First-principles data

[evGW0@r2SCAN] BiF5N2 (No. 71), +3.6% shear strain between [010] and [100]: calculated E_g^dir = 7.036 eV
[PBEsol] KNaSb2Zn2 (No. 164): V/N = 27.3 Å³ per atom